Calculated properties

Within HSE06, Ag6Au2Mn (#2) is found to have a computed band gap of 0.0 eV. Within r2SCAN, BiIn3S6 (P21/m) is found to have a computed band gap of 2.0 eV.